Calculated properties

O vacancy with 2 F atoms added near the interface between amorphous SiO2 and β-Ga2O3(-201), site 1.0 Å deep in the β-Ga2O3 layer from interface 1 by HSE06 hybrid DFT (remark: one site in one model; not checked against measurements) => binding energy (positive if bound) relative to 2 separate atoms of interstitial F 5.7 Å into the amorphous SiO2 (Fermi level at the VBM of β-Ga2O3) -0.57 eV, binding energy (positive if bound) relative to 2 separate atoms of interstitial F 5.7 Å into the amorphous SiO2 (Fermi level at mid-gap of β-Ga2O3) 1.63 eV, binding energy (positive if bound) relative to 2 separate atoms of interstitial F 5.7 Å into the amorphous SiO2 (Fermi level at the CBM of β-Ga2O3) 0.58 eV